First-principles data

## YMnSi (Pnma), neutral Y vacancy, 24-atom cell
HSE12 results
mean density of states in a window of roughly ±0.4 eV centred on EF: 0.369 states/eV per atom
spin polarization P close to the Fermi level: 8.64 %
total spin magnetic moment of the cell: 0.716 Bohr magnetons
highest spin moment of any atom: 4.316 Bohr magnetons

## Pd2P (P31m, no. 157)
HSE results
mean density of states in a window of roughly ±0.4 eV centred on EF: 0.398 states/eV per atom

## Nb2Ru (Fmmm, no. 69)
r²SCAN results
remark: doubtful: the average over energy may be far from the value at the Fermi level itself, and can even change the other way
mean density of states in a window of roughly ±0.4 eV centred on EF: 0.845 states/eV per atom

## Y8Ag2Ga (C2/m, no. 12)
SCAN+rVV10 results
mean density of states in a window of roughly ±0.4 eV centred on EF: 0.832 states/eV per atom

## Ti5Ga2N3 (R-3m, no. 166), Sn_{Ti} (site 3 of 3), x_Sn = 20%
OFR2 results
mean density of states in a window of roughly ±0.4 eV centred on EF: 0.400 states/eV per atom

## Ti2Pt2Pd (P4/mbm, no. 127), Ni_{Pt}, on 1 of 12 sublattice sites
r²SCAN results
mean density of states in a window of roughly ±0.4 eV centred on EF: 0.626 states/eV per atom

## Sc4ZrTi6Mn5P8 (Cmm2, no. 35)
GGA-PBEsol results
mean density of states in a window of roughly ±0.4 eV centred on EF: 0.640 states/eV per atom
spin polarization P close to the Fermi level: 13.72 %
highest spin moment of any atom: 3.133 Bohr magnetons
excess enthalpy over a mechanical mixture of Pmm2 Sc2Zr3Ti3P4 and Pmm2 Sc2Ti3Mn3P4: -42.92 meV per atom

## CsCl-type VRu, Hf_{Ru}, x_Hf = 25%
WC results
mean density of states in a window of roughly ±0.4 eV centred on EF: 0.847 states/eV per atom

## Mg3RhZn8 (R3m, no. 160), Sn_{Zn} (site 3 of 4), x_Sn = 12.5%
GGA-PBEsol results
remark: doubtful
mean density of states in a window of roughly ±0.4 eV centred on EF: 0.304 states/eV per atom

## ScPt6Al (P4/mmm, no. 123)
r²SCAN results
mean density of states in a window of roughly ±0.4 eV centred on EF: 0.540 states/eV per atom

## VMo4Si10 (I4/mmm, no. 139), Sb_{Si} (site 5 of 5), x_Sb = 10%
HSE12s results
mean density of states in a window of roughly ±0.4 eV centred on EF: 0.095 states/eV per atom

## MgRh2PdB (P2/m, no. 10), Li_{Pd}, on 1 of 6 sublattice sites
HSE12s results
mean density of states in a window of roughly ±0.4 eV centred on EF: 0.524 states/eV per atom

## Nb3Au2 (I4/mmm, no. 139), W_{Nb} (next to 2 Au and 12 Nb), x_W = 16.7%
HSE results
mean density of states in a window of roughly ±0.4 eV centred on EF: 0.461 states/eV per atom

## Sr8AsP5 (I-4), neutral H interstitial, 28-atom cell
r²SCAN results
mean density of states in a window of roughly ±0.4 eV centred on EF: 0.737 states/eV per atom

## LaIrCoP2 (I-4m2, no. 119), As_{P}, x_As = 10%
TM results
mean density of states in a window of roughly ±0.4 eV centred on EF: 0.647 states/eV per atom

## BaSrFeO4 (Cmcm, no. 63)
HSE results
mean density of states in a window of roughly ±0.4 eV centred on EF: 0.062 states/eV per atom
highest spin moment of any atom: 3.603 Bohr magnetons

## YPtAuIn (F-43m), Ag substituting for Au, 1 in 8
r²SCAN results
mean density of states in a window of roughly ±0.4 eV centred on EF: 0.441 states/eV per atom

## Au2Cu3InSn6 (Cm, no. 8), V_{Sn}^{0} (next to 2 Au, 3 Cu, 1 In and 3 Sn), supercell of 36 atoms
r2SCAN+D3(BJ)+SOC results
mean density of states in a window of roughly ±0.4 eV centred on EF: 0.368 states/eV per atom

## Sr2AuIn7 (Cmm2, no. 35)
rev-vdW-DF2 results
mean density of states in a window of roughly ±0.4 eV centred on EF: 0.304 states/eV per atom

## Nb4GeC2Sb (P-6m2, no. 187), Si_{Ge}, on 1 of 4 sublattice sites
GGA-PBEsol results
mean density of states in a window of roughly ±0.4 eV centred on EF: 0.473 states/eV per atom

## VMoSb4 (Cm, no. 8), Nb_{Mo}, on 1 of 6 sublattice sites
mBEEF results
mean density of states in a window of roughly ±0.4 eV centred on EF: 0.458 states/eV per atom

## Pt3Al (I4/mcm), Ge substituting for Pt (site 1 of 2), 16.7% Ge
DFT-LDA results
mean density of states in a window of roughly ±0.4 eV centred on EF: 0.422 states/eV per atom

## BaAg2ZnF8 (P-1, no. 2), V_{Ag}^{0}, supercell of 36 atoms
GGA-PBEsol results
mean density of states in a window of roughly ±0.4 eV centred on EF: 0.345 states/eV per atom

## A15 V3Ge
HSE12 results
mean density of states in a window of roughly ±0.4 eV centred on EF: 0.739 states/eV per atom